Compound  Symmetry  System  Theory  Remark  WF [eV]
Au2Ag6Sb(0 1 0)  No. 71  17.4 Å film  r2SCAN  -  4.05
CoPt2Ni3(10-10)  No. 164  6.8 Å film  r2SCAN+rVV10  -  4.98
Mo2AlC(11-20)  No. 160  7.5 Å film  r2SCAN+SOC  -  3.97
Zr3Cr2N5(1 0 0)  No. 12  8.8 Å film  HSE06  -  4.16
La2IrPd(0 1 0)  No. 38  5.9 Å film  PBEsol  -  3.25
MnCo4(1 1 0)  No. 87  11.6 Å film  LDA  -  4.77
NbPd8  -  film, in (100) orientation,, about 8 Å thick ({110} on the underlying cubic axes)  PBEsol  -  4.87
Y3Ru2In  P4/mmm  (110) surface, 9.7 Å film  PBEsol  -  3.63
Pd2Zn5  -  film, in (100) orientation,, about 13 Å thick, with Mg for the outermost Zn  GAM  -  3.92
ScRh3  Pm-3m  (111) surface, 9.0 Å film  r2SCAN+SOC  -  4.27
Co2Ni3Al2(1 0 0)  No. 12  3.7 Å film  PBEsol  -  4.35
V8Mo(1 0 1)  No. 139  8.5 Å film  r2SCAN  -  3.88
Ir4Rh5(1 1 0)  No. 139  11.4 Å film  r2SCAN  -  5.46
BaGa3  -  film, in (10-11) orientation,, about 7 Å thick, with Al for the outermost Ga  HSE06  -  3.56
MgPd2Sb(1 1 0)  No. 225  11.4 Å film  MGGAC  -  4.40
LaYSbO2  I4mm  (100) surface, 5.9 Å film  r2SCAN  -  3.04
Zr4NiCu(1 0 1)  No. 124  8.0 Å film  HISS+SOC  -  3.46
BaPtIn3(1 0 0)  No. 129  4.8 Å film  HSE12s  -  3.12
Pt3Ag2  R-3m  (10-11) surface, 9.6 Å film  r2SCAN+SOC  -  4.97
Ca3LaGe2(1 1 0)  No. 26  8.5 Å film  r2SCAN  -  3.12
Sc2HfZn6(10-10)  No. 191  12.9 Å film  HSE06  -  4.21
In4PAs2Sb(1 0 0)  No. 121  15.4 Å film  HISS  doubtful  4.60
CsCl-type ScAg(1 1 0)  -  14.4 Å film  PBEsol  -  3.67
Ta2WGe3Si3  C2  (001) surface, 13.2 Å film  HSE06  -  4.22